Simulation summary

When Na2NiCl5 (I4mm, no. 107) is calculated with DFT-r2SCAN, the density is 2.272 g/cm³, the ⟨dNN⟩ is 2.384 Å, the a-axis length is 6.943 Å, the c is 8.550 Å and the average nearest-neighbor distance at the 10-coordinate Na site is 3.339 Å.
When ScSiSe3 (P-31m, no. 162) is calculated with HSE06+D3, the density is 4.135 g/cm³, the ⟨dNN⟩ is 2.363 Å, the a-axis length is 6.468 Å, the c is 6.873 Å and the average first-shell bond length around the Se site is 2.279 Å.
We ran DFT-r2SCAN on Sn2PbCdS4 (Cmmm, no. 65) and found that its density is 5.951 g/cm³, its ⟨dNN⟩ is 2.833 Å, its a-axis length is 8.155 Å, its cell length b is 11.53 Å, its c is 4.066 Å and its average nearest-neighbor distance at the 6-coordinate S site is 2.882 Å.
When CrTlF6 (R-3, no. 148) is calculated with DFT-PBEsol, the density is 4.833 g/cm³, the ⟨dNN⟩ is 1.895 Å, the a-axis length is 5.388 Å, the c is 15.19 Å and the average nearest-neighbor distance at the 6-coordinate Cr site is 1.775 Å.
We ran DFT-r2SCAN on ScTiN2 (P4/mmm) and found that its density is 4.820 g/cm³, its ⟨dNN⟩ is 2.179 Å, its a-axis length is 3.091 Å, its c is 4.359 Å and its average nearest-neighbor distance at the 6-coordinate Ti site is 2.183 Å.
When Zr3TaNb8 (R3m, no. 160) is calculated with DFT-r2SCAN, the density is 8.410 g/cm³, the ⟨dNN⟩ is 2.888 Å, the a-axis length is 5.502 Å, the c is 27.07 Å and the average nearest-neighbor distance at the 6-coordinate Nb site is 2.755 Å.
We ran DFT-r2SCAN on AlRuO3 (Pm-3m, no. 221) and found that its density is 5.084 g/cm³, its ⟨dNN⟩ is 2.090 Å, its a-axis length is 3.860 Å and its average nearest-neighbor distance at the 12-coordinate Al site is 2.729 Å.
We ran DFT-r2SCAN on Sr4PbSnS6 (C2/m, no. 12) and found that its density is 4.436 g/cm³, its ⟨dNN⟩ is 2.987 Å, its a-axis length is 7.347 Å, its cell length b is 12.77 Å, its c is 7.347 Å and its conventional unit cell angle β is 109.3 °.
We ran r²SCAN+D3(BJ) on SbSe2 (Pa-3, no. 205) and found that its density is 5.944 g/cm³, its ⟨dNN⟩ is 2.786 Å, its a-axis length is 6.787 Å and its shortest Sb–X distance (X any atom) is 2.786 Å.
We ran DFT-PBEsol on Cd2Sn2S3Te (Cm, no. 8) and found that its density is 6.048 g/cm³, its ⟨dNN⟩ is 2.719 Å, its a-axis length is 13.30 Å, its cell length b is 4.070 Å, its c is 7.069 Å and its conventional unit cell angle β is 100.1 °.
When ZrMo2C2 (Immm, no. 71) is calculated with DFT-r2SCAN, the density is 7.592 g/cm³, the ⟨dNN⟩ is 2.154 Å, the a-axis length is 3.154 Å, the cell length b is 4.185 Å, the c is 10.18 Å and the average nearest-neighbor distance at the 4-coordinate Mo site is 2.119 Å.
When Zn2Cd3Hg3Se2Te6 (P1) is calculated with DFT-HSE06, the density is 6.429 g/cm³, the ⟨dNN⟩ is 2.671 Å, the a-axis length is 8.634 Å, the cell length b is 8.639 Å, the c is 8.967 Å and the average nearest-neighbor distance at the 4-coordinate Zn site is 2.671 Å.